amorphous InGaZnO4 quenched at 270 K/ps, O atom (bonded to 1 In and 3 Zn; 3.12 Å from the defect) at interstitial H (charge -1; as H on metal; nearest metals Zn at 1.6 Å, In at 2.1 Å, Ga at 2.3 Å, Ga at 2.9 Å and Ga at 3.0 Å)
functional: r2SCAN
remark: not checked against measurements; a learned potential made the glass; usually not the lowest form at this charge; without the cell's charged background, about 0.2 eV higher per unit of positive charge; with the core hole its sign may differ
O 1s binding energy shift without final-state effects, relative to the O average in the defect-free film: -0.24 eV
defect-induced initial-state shift in the O 1s binding energy of the same atom: -0.09 eV